Computed values

Formula	Space group	Case	Functional	Remark	Result
wurtzite aluminum nitride	#186	C–Si complex (C_{N}–Si_{Al}), in its lowest form at each charge	HSE06	not checked against measurements	formation energy change ΔE_form at the VBM for defect charge +1 and a -1.5% hydrostatic change in cell volume 9 meV; formation energy change ΔE_form at the VBM for defect charge +1 and a +1.5% hydrostatic change in cell volume -9 meV; change in defect formation energy at -2% biaxial strain in the (001) plane for charge state +1, with the Fermi level at the VBM -50 meV; change in defect formation energy at +2% biaxial strain in the (001) plane for charge state +1, with the Fermi level at the VBM 75 meV; formation energy at -1% strain under [100] uniaxial stress relative to the unstrained crystal, charge state +1, energetically most favourable orientation, Fermi level at the valence band maximum -18 meV; formation energy at +1% strain under [100] uniaxial stress relative to the unstrained crystal, charge state +1, energetically most favourable orientation, Fermi level at the valence band maximum 12 meV
gas-phase dissociative ionization e⁻ + MoCl3(PMe3) → MoCl3 + PMe3⁺ + 2 e⁻	-	-	ωB97M-V//ωB97X-D3(BJ)	not checked against measurements; a ground state's spin is unsure	minimum energy thermochemically required for the reaction at 0 K 9.24 eV
B-niobium pentoxide	#15	P replacing Nb (P_{Nb})	DD-RSH-CAM	-	lowest value of q among the stable charge states -2 e
pristine TiN (100) facet	-	N atom (bonded to 2 C and Hf, and to Ti of the surface; N-C 1.46 to 1.47 Å, N-Hf 2.29 Å, N-surface Ti 2.28 Å; one of 2 alike) of intact adsorbed HfCp(NMe2)3, coverage 0.86 per nm²	PBEsol ΔSCF on r2SCAN+rVV10 geometries	its lab check passed, but had no case like this; the hole is probably overscreened in this small cell	BE(N 1s) relative to the Fermi edge with single-line experimental calibration 399.19 eV; N 1s binding energy shift relative to the substrate peak 1.76 eV